Calculated properties

Formula	Symmetry	Case	Functional	Remark	Result
thermal ALD of Ir on Ir(211) from Ir(C2H4)2Cp, then O3, then H2	-	doses: 10 Pa for 2 s then 100 Pa for 10 s then 100 Pa for 10 s, with 5 s purges	a mean-field microkinetic model on optB88-vdW//rev-vdW-DF2 (worse than guessing on published processes)	this model missed its lab check; every site acts as a step edge in the model; the precursor already loosens a ligand as it lands; the model has no sink for the precursor's carbon, so any that stays limits growth; self-limited growth; the outcome rests on a by-product's vapour pressure, which is very unsure	net Ir loading per cycle at T = 400 °C 3.8 atoms/nm²
amorphous indium gallium oxide with an atomic In:Ga ratio of 3:1	-	O atom (neighbours Ga at 1.98 Å (which has 5 O), In at 2.19 Å (4 O), In at 2.26 Å (6 O), In at 2.30 Å (5 O); 2.63 Å from the defect) at an O vacancy holding one H (charge +1; as H on metal; the missing O was bonded to 3 In and 1 Ga; nearest metals In at 2.1 Å, In at 2.1 Å, Ga at 2.4 Å, In at 2.6 Å and In at 3.6 Å)	LAK ΔSCF on r²SCAN geometries	not checked against measurements; a learned potential made the glass; without the cell's charged background, about 0.2 eV higher per unit of positive charge	oxygen 1s core-level binding energy minus its mean value in the film without defects 0.36 eV
fivefold site of GaF3(01-12)	-	ligand transfer F* + BCl3 → Cl* + BFCl2, which hands Cl to a top Ga atom (originally bonded to 5 F; already with 2 Cl in place of as many F), 2.01 nm² cell	HSE06-D3(BJ)//r²SCAN+rVV10	r2SCAN+rVV10 missed its lab check on barriers; a higher saddle may lie on the way; other bonds change too; the saddle covers only a later part of the step	ΔETS (relative to the separated reactants) 0.74 eV
clean Si(111)-2×2 with adatoms	-	reaction Si2Cl6(g) → Si2Cl5* + Cl* (dissociative adsorption; Si2Cl5 goes to the Si rest atom and Cl to the Si adatom) at an adatom and the nearest rest atom (bare Si and bare Si), 1.54 nm² cell	transition-state theory on HSE06-D3(BJ)//r²SCAN+rVV10	r2SCAN+rVV10 missed its lab check on barriers	base-10 logarithm of the per-site rate (s⁻¹, per free site) of barrier crossing from the gas at 1 Torr and 400 °C 4.1; base-10 logarithm of the per-site rate (s⁻¹, per free site) of barrier crossing from the gas at 1 Torr and 600 °C 3.2; base-10 logarithm of the per-site rate (s⁻¹, per free site) of barrier crossing from the gas at 1 Torr and 800 °C 2.7; base-10 logarithm of the per-site rate (s⁻¹, per free site) of barrier crossing from the gas at 1 Torr and 1000 °C 2.4; log10 of the rate coefficient in s⁻¹ for crossing the barrier out of the adsorbed state at 400 °C 11.1; log10 of the rate coefficient in s⁻¹ for crossing the barrier out of the adsorbed state at 600 °C 11.3
amorphous gallium zinc oxide with an atomic Ga:Zn ratio of 1:2	-	Zn atom (bonded to 4 O; 3.82 Å from the defect) at an O vacancy (charge 0; the missing O was bonded to 4 Zn; nearest metals Zn at 1.7 Å, Zn at 1.8 Å, Zn at 2.0 Å, Zn at 3.1 Å and Zn at 3.3 Å)	HSE06 on r²SCAN geometries	such values missed their lab check; a learned potential made the glass; the sign means little, as η is near 1	⁶⁷Zn NMR quadrupolar coupling parameter C_Q 16.2 MHz
Mo(NH)(PF3)4* → Mo(PF3)4* + NH* on the Mo/N-terminated β-Mo2N(001) surface	-	-	harmonic transition-state theory on optB88-vdW//rev-vdW-DF2	the same calculation in rev-vdW-DF2 missed its lab check on barriers; further bonds break past the saddle	log10 of the reverse rate constant in s⁻¹ at 300 °C, per site at unit coverages 5.8
HfO2	Pca21	aluminum–nitrogen complex (Al_Hf–N_O), charge -1, spin 1/2, on the O site with 3 Hf at a mean 2.10 Å, about C1 symmetry, nucleus: O with 1 Al at 1.99 Å and 2 Hf at 2.01 to 2.12 Å, 2.63 Å from the atom with the most spin	DD-PBE0 on HSE06 geometries	the electron may be partly the host's own	isotropic part of the ¹⁷O hyperfine tensor -6.95 MHz; A_dip(¹⁷O) (A∥ = A_iso + 2A_dip) -4.12 MHz; net spin within the atom's Voronoi cell 0.022 electrons
the reaction NH* → H* + N* on Rh(211) precovered with 9.4 NH per nm²	-	1.07 nm² cell	r²SCAN+rVV10//rev-vdW-DF2	the same calculation in rev-vdW-DF2 missed its lab check on clean surfaces' barriers; the layer rearranges into a higher form than its reference, and a lower one may exist; the slab's lower magnetic state isn't used	reverse reaction barrier with respect to separately adsorbed products 0.63 eV
NH2/NH-terminated β-Si3N4(0001) with 6.0 NH2 nm⁻² and 6.0 NH nm⁻²	-	surface N atom (bonded to H and Si, and to Si of the adsorbate; donating an H bond to N; level with the adsorbate-free surface's top heavy atom) beside the adsorbed product of the step N-Si(SiCl3)Cl2* + N2H4 → N-Si(SiCl3)Cl(NHNH2)* + HCl (earlier: Si2Cl6 binds at N-H and loses Cl as HCl; SiCl3 = trichlorosilyl), coverage 0.67 per nm²	HSE06 ΔSCF on r²SCAN+rVV10 geometries	its lab check passed, but had no case like this; the product may have lower forms	N 1s binding energy (referenced to the vacuum level of the adsorbate-free surface, calibrated to one measured line) 401.62 eV; N 1s CLS relative to the substrate component 1.18 eV
SiBr2* → SiBr* + Br* on Si-terminated NbSi2(10-12) with 15.6 Si/nm² preadsorbed	-	1.53 nm² cell	harmonic transition-state theory on optB88-vdW//rev-vdW-DF2	the same calculation in rev-vdW-DF2 missed its lab check on clean surfaces' barriers; the layer has a lower arrangement that the search missed; the surface itself rearranges; the layer is metastable	log₁₀ of the surface reaction probability per collision from the gas phase at 300 °C 0.0
tetragonal BaTiO3	P4mm	vanadium (V, which isn't a vacancy) on Ba's site	r²SCAN with HSE06 band edges	the perfect host is probably unstable at 0 K; this method missed its lab check on levels	zero-phonon line energy E_ZPL for capture of a hole by the defect with charge +1 1.80 eV; lattice relaxation energy for hole capture by the +1 charge state 0.92 eV; average phonon energy for hole capture in charge state +1 64 meV; lower bound on the electron–phonon coupling strength (Huang–Rhys S) for hole capture at defect charge +1 14.3; classical barrier ΔEb for non-radiative hole capture in the +1 charge state 0.22 eV; photoluminescence linewidth at room temperature for recombination of a valence-band hole with the defect in charge state +1 0.62 eV
α-quartz SiO2	P3221	arsenic–sulfur complex (As_Si–S_O), charge 0, spin 1/2, about C1 symmetry, nucleus: S with 1 Si at 2.07 Å and 1 As at 2.34 Å, part of the defect and with the most spin	r²SCAN on HSE06 geometries	-	³³S NQCC 26.5 MHz; net spin within the atom's Voronoi cell 0.431 electrons
V_O near the interfaces of a ZrO2/SiO2 bilayer on Si(001)	-	2.3 Å into the amorphous SiO2 from interface 3, the second interface of SiO2 with ZrO2, at a site bonded to 2 Si	r²SCAN	one site in one model; one charge is only metastable; includes a wider rearrangement of the stack; not converged with the cell's size; the same calculation in HSE06 missed its lab check	Fermi energy relative to the Si VBM at which charge states +2 and 0 are equally stable -0.39 eV
HfZrO4	Pc	aluminum–tungsten complex (Al_Zr–W_Hf), polar orthorhombic phase, Hf and Zr in alternate (001) planes, charge -2, spin 3/2, about C1 symmetry, nucleus: Zr with 7 O at 2.02 to 2.41 Å, 3.06 Å from the atom with the most spin	HSE06	-	net spin within the atom's Voronoi cell 0.071 electrons; spin-up minus spin-down s occupation in the atom's PAW sphere 0.004 electrons; p-projected spin magnetization within the atom's PAW sphere 0.001 electrons; d contribution to the site's PAW-sphere spin magnetisation 0.044 electrons; f-electron spin density integrated over the atomic PAW sphere 0.001 electrons
the gas-phase ligand exchange Rh(Me-amd)(CO)2 + Al(CH3)3 → Rh(CH3)(CO)2 + Al(Me-amd)(CH3)2	-	Me-amd: N,N'-dimethylacetamidinate	r²SCAN-D4//ωB97X-D3(BJ)	not checked against measurements	ΔH_rxn at 298 K -1.9 kJ/mol
cyclo[CH(SiH3)CHCHCHCH]* → cyclo[CH(SiH2)CHCHCHCH]* + H* on the Si-terminated HfSi(210) surface (b < c < a setting)	-	-	harmonic transition-state theory on RPBE//rev-vdW-DF2	the saddle has no imaginary mode on a rigid slab	log10 of the forward rate constant in s⁻¹ at 200 °C 7.5; log10 of the forward rate constant in s⁻¹ at 300 °C 8.3; log10 of the forward rate constant in s⁻¹ at 400 °C 8.9; log10 of the reverse rate constant in s⁻¹ at 300 °C, per site at unit coverages 12.3; log₁₀ of the surface reaction probability per collision from the gas phase at 300 °C -5.3